Calculated properties

Task: estimate the HSE06 result for O at an interstitial site in 4H-carborundum (4H polytype, charge -1, spin 1/2, about Cs symmetry, nucleus: C with 4 Si at 1.89 to 1.90 Å, 3.52 Å from the atom with the most spin, mean of 2 alike) (remark: this charge is never the stable one; probably depends on the cell's size).
Answer: smallest-magnitude principal value of the ¹³C hyperfine tensor 40.6 MHz, principal ¹³C hyperfine coupling constant of intermediate magnitude 40.8 MHz, principal ¹³C hyperfine coupling constant of largest magnitude 41.1 MHz and core-polarization correction to the ¹³C Fermi-contact hyperfine coupling 1.19 MHz